DFT results

A Zn–Mn defect pair (Zn_{Ga}–Mn_{Ga}) in GaN (gallium nitride) (charge +1, spin 1, about Cs symmetry, nucleus: Ga with 4 N at 1.93 to 2.03 Å, 3.2 Å from the atom with the most spin) was studied in HSE (remark: the isotropic part lacks core polarization), where its principal ⁶⁹Ga hyperfine value (smallest in size) equals 22.4 MHz, its principal ⁶⁹Ga hyperfine value (middle in size) equals 22.5 MHz and its principal ⁶⁹Ga hyperfine value (largest in size) equals 27.1 MHz.